HSE06 run on RbGeOF [Pna21] finished: mean atomic volume = 23.5 A^3/atom
r2SCAN+rVV10 for the defects, against the other code's G0W0 band edges run on NaSi3BO8 [P-1] finished: p-type pinning energy E_pin(p) − E_VBM(G₀W₀) = 3.35 eV, n-type pinning energy below the G0W0 conduction band minimum = 1.94 eV
r2SCAN run on ScCoC [P42/mmc] finished: maximum local magnetic moment = 1.24 μB, net magnetization = 0.00 T, abs((N_↑ − N_↓)/(N_↑ + N_↓)) at EF = 0.00 %, min(E_non-FM) − EFM = -46.3 meV per magnetic atom
HSE06+D3 run on Rb2BaOTe [P212121] finished: formation enthalpy = -1.70 eV/atom
r2SCAN run on Y4RhSe3(110) surface [Cmcm] finished: surface energy = 0.68 J/m^2
r2SCAN+rVV10 run on Na2ZrSe2 [P-3m1] finished: exfoliation energy (E_exf) = 44.7 meV Å⁻², exfoliation energy per unit area without the van der Waals term = 38.6 meV Å⁻²
r2SCAN+rVV10 run on Al4Cr3Te10 [R3m] finished: formation enthalpy = -0.46 eV/atom
r2SCAN run on Co3Si(30-31) surface [P63/mmc] finished: surface energy = 2.02 J/m^2
r2SCAN run on Y2Bi12ScIrO24 [R-3] finished: bulk elastic modulus = 68 GPa
r2SCAN+U run on TlTiTaO6 [P21/c] finished: mass loss as O2 in the first decomposition step = 2.0 %
HSE06 run on CuAlI4 [P-42c] finished: calculated band gap Eg = 3.78 eV
the study of a defect (r2SCAN, against HSE06's band edges) run on Sc2Mo3O12 [Ia-3d], interstitial H finished: mid-gap defect formation energy in the most favourable chemical-potential limit = -0.09 eV
r2SCAN+rVV10 run on Tl4ZrTe4(11-20) surface [R-3] finished: surface energy = 0.26 J/m^2
r2SCAN run on LaRu2Ge2 [I4/mmm] finished: density = 8.58 g/cm3, E_hull (compound itself excluded from the hull) = -129 meV/atom, atomisation energy per atom = 5.59 eV/atom, D(EF) = 0.38 per eV per atom
LDA run on V2Re [I4/mmm] finished: calculated band gap Eg = 0.00 eV
r2SCAN run on NaZnInS3 [R3m] finished: density = 4.03 g/cm3, E_hull (compound itself excluded from the hull) = 17 meV/atom, atomisation energy per atom = 3.34 eV/atom